Q: What does HSE06 + SOC give for free carriers (electrons) in BeCdGe$_2$P$_4$ in I-4, #82?
A: The Seebeck coefficient S at T = 300 K and doping concentration 1e+18 cm⁻³ is -416 μV/K, the Seebeck coefficient S at T = 300 K and doping concentration 1e+19 cm⁻³ is -231 μV/K, the Seebeck coefficient S at T = 300 K and doping concentration 1e+20 cm⁻³ is -106 μV/K and the Seebeck coefficient S at T = 300 K and doping concentration 1e+21 cm⁻³ is -56 μV/K.

Q: What does HSE06 + SOC give for Ag2S3SnTeZn in Cm?
A: The n$_i$(600 K) is 6.8e+15 per cm³ and the n$_i$(900 K) is 2.4e+17 per cm³.

Task: estimate the r²SCAN+rVV10 result for ZrSeS in P21/m (at 300 K).
Answer: median phonon group velocity (heat-carrying modes, κ$_{max}$ direction) 2.5 km/s and median heat-carrier lifetime in the most thermally conductive direction 17 ps

Q: What does r²SCAN + SOC give for free carriers (electrons) in Ba$_2$Ag$_2$SbP in P-6m2, #187 (remark: The undoped crystal's own electrons and holes change the coefficient by 10 μV/K or more up to 10¹⁸ per cm³ at 300 K, up to 10²⁰ at 600 K and up to 10²⁰ at 900 K, and the second set's often at heavier doping and lower temperature too. Those values, of which some even have their sign reversed, hang on the gap, and on giving electrons and holes the same relaxation time. r2SCAN usually makes a gap too narrow. HSE06 gives these bands a gap of 0.38 eV)?
A: The Seebeck coefficient S at T = 600 K and doping concentration 1e+18 cm⁻³ is -7 μV/K, the Seebeck coefficient S at T = 600 K and doping concentration 1e+19 cm⁻³ is -132 μV/K, the Seebeck coefficient S at T = 600 K and doping concentration 1e+20 cm⁻³ is -237 μV/K and the Seebeck coefficient S at T = 600 K and doping concentration 1e+21 cm⁻³ is -113 μV/K.